Simulation summary

Cu (fcc) sigma-9 (114)[1-10] symmetric tilt boundary containing Ni, solute at the most compressed Cu site of the GB, 1 atom per 1.08 nm²
functional: r²SCAN
remark: this method missed its lab check
impurity segregation energy with respect to the substitutional position in bulk Cu (negative = attractive): 0.02 eV

indium segregated at the Cu(111)∥C-terminated 3C-SiC(-1-1-1) coincidence interface, solute occupying an Cu site 0.9 Å from the interface plane, one per 0.72 nm², surface cells matched 13:9, rotated by 13.9°, SiC strained -1.4% and -1.4%
functional: r²SCAN
remark: not checked against measurements; an idealized interface, with no sites tried inside the SiC
impurity segregation energy with respect to the substitutional position in bulk Cu (negative = attractive): 0.02 eV